crystal & symmetry & theory & remark & result \\
\hline
ordered SiTe$_{1.5}$S$_{0.5}$ & Cm, No. 8 & DFT (LDA) & - & highest Γ-point phonon frequency of the simulation cell 515.8 1/cm \\
AlSe$_{2}$ & C2/m, No. 12 & rVV10 & - & highest Γ-point phonon frequency of the simulation cell 362.2 1/cm \\
NbTl$_{2}$IO$_{6}$ & R3m, No. 160 & DFT-PBEsol & - & highest Γ-point phonon frequency of the simulation cell 837.6 1/cm \\
Ba4LaNd3N4 & I4mm & MACE-MPA-0 (machine-learned potential) & - & highest Γ-point phonon frequency of the simulation cell 579.9 1/cm \\
Al$_{2}$AgCuMg$_{2}$ & C2/m, No. 12 & EAM (force field) & - & highest Γ-point phonon frequency of the simulation cell 353.9 1/cm; alloy formation enthalpy from the Imma parent compounds MgCuAl and MgAgAl 0.625 meV/atom \\
LaBaS$_{2}$ & C2/m, No. 12 & PET-OMAD-S (machine-learned potential) & - & highest Γ-point phonon frequency of the simulation cell 245.7 1/cm \\
LaYTe2F2 & P2/m & DFT-HSE06 & - & highest Γ-point phonon frequency of the simulation cell 414.7 1/cm \\
Rh$_{2}$RuTi$_{3}$ & P4/mmm, No. 123 & SevenNet-l3i5 (machine-learned potential) & - & highest Γ-point phonon frequency of the simulation cell 257.7 1/cm \\
AlClI$_{2}$ & P1, No. 1 & r²SCAN+D3(BJ) & - & highest Γ-point phonon frequency of the simulation cell 361.7 1/cm \\
ordered Si$_{1.5}$Ge$_{0.5}$N$_{2}$O & P1, No. 1 & r²SCAN+D3(BJ)-ATM & - & highest Γ-point phonon frequency of the simulation cell 1014 1/cm; alloy formation enthalpy from the Cc parent compounds Ge$_{2}$N$_{2}$O and Si$_{2}$N$_{2}$O 5.531 meV/atom \\
PtIn & R-3m & PET-OMAD-S (machine-learned potential) & - & highest Γ-point phonon frequency of the simulation cell 153.4 1/cm \\
AgCuFr$_{2}$S$_{3}$O & Cm, No. 8 & DFT-r2SCAN & - & highest Γ-point phonon frequency of the simulation cell 541.8 1/cm \\
GaSb & Cmc2$_{1}$, No. 36 & DFT-r2SCAN & - & highest Γ-point phonon frequency of the simulation cell 223.6 1/cm \\
ordered In$_{0.5}$Al$_{0.5}$P$_{0.75}$As$_{0.25}$ & Cmm2, No. 35 & DFT-HSE06 & - & highest Γ-point phonon frequency of the simulation cell 409.7 1/cm \\
VLiMgO$_{4}$ & Cmcm, No. 63 & DFT-r2SCAN & - & highest Γ-point phonon frequency of the simulation cell 919.2 1/cm \\
ordered Si$_{0.625}$Ge$_{0.375}$ & P1, No. 1 & Tersoff (force field) & - & highest Γ-point phonon frequency of the simulation cell 508.5 1/cm; mixing energy relative to Si and Ge in the Ia-3 structure 8.015 meV/atom \\
PtMn$_{3}$P & P-4m2, No. 115 & SevenNet-0 (machine-learned potential) & doubtful: it relaxed to a cell whose proportions differ from the given one's by over 8% & highest Γ-point phonon frequency of the simulation cell 474.9 1/cm \\
NiMn & Pmmn, No. 59 & MACE-MPA-0 (machine-learned potential) & - & highest Γ-point phonon frequency of the simulation cell 232.9 1/cm \\
Ga3BN4 & P63mc & DFT-PBEsol & - & highest Γ-point phonon frequency of the simulation cell 882.8 1/cm; alloy formation enthalpy from the P63mc parent compounds GaN and BN 139.3 meV/atom \\
Ga$_{2}$Ni$_{2}$YMg & C2/m, No. 12 & PET-OMat-S (machine-learned potential) & - & highest Γ-point phonon frequency of the simulation cell 291.1 1/cm \\
AlCuW & P4/nmm, No. 129 & MACE-MPA-0 (machine-learned potential) & - & highest Γ-point phonon frequency of the simulation cell 261.5 1/cm \\
Ga$_{2}$MnSO$_{3}$ & P1, No. 1 & DFT-HSE06 & not the ground state & highest Γ-point phonon frequency of the simulation cell 698.9 1/cm; alloy formation enthalpy from the I-4 parent compounds MnGa$_{2}$S$_{4}$ and MnGa$_{2}$O$_{4}$ 10.71 meV/atom \\
ScKTe$_{2}$ & R-3m, No. 166 & DFT-r2SCAN & - & highest Γ-point phonon frequency of the simulation cell 239.0 1/cm \\
AlGaTe$_{3}$ & Cc, No. 9 & DFT-HSE06 & - & highest Γ-point phonon frequency of the simulation cell 354.8 1/cm \\
Ca$_{2}$BaPAs & P4mm, No. 99 & DFT-PBEsol & - & highest Γ-point phonon frequency of the simulation cell 322.1 1/cm \\
HfCl$_{2}$I$_{2}$ & P2/c, No. 13 & PET-OMat-S+D3(BJ) (machine-learned potential) & - & highest Γ-point phonon frequency of the simulation cell 289.9 1/cm \\
Sn$_{4}$RuMn & I422, No. 97 & MACE-MPA-0 (machine-learned potential) & - & highest Γ-point phonon frequency of the simulation cell 184.1 1/cm; alloy formation enthalpy from the I4/mcm parent compounds MnSn$_{2}$ and RuSn$_{2}$ -30.77 meV/atom \\
TiHgO$_{3}$ & R-3, No. 148 & DFT-PBEsol & - & highest Γ-point phonon frequency of the simulation cell 645.9 1/cm \\
Ga$_{2}$S$_{2}$Se & I4$_{1}$md, No. 109 & DFT-r2SCAN & - & highest Γ-point phonon frequency of the simulation cell 394.8 1/cm \\
AgBa$_{2}$NaBr$_{6}$ & R3, No. 146 & DFT-r2SCAN & - & highest Γ-point phonon frequency of the simulation cell 161.3 1/cm \\
ordered Mg$_{0.5}$Hg$_{0.5}$Se$_{0.5}$Te$_{0.5}$ & Cm, No. 8 & SevenNet-l3i5 (machine-learned potential) & - & highest Γ-point phonon frequency of the simulation cell 245.7 1/cm \\
HgKRbSe & I-4m2, No. 119 & DFT-PBEsol & - & highest Γ-point phonon frequency of the simulation cell 114.8 1/cm \\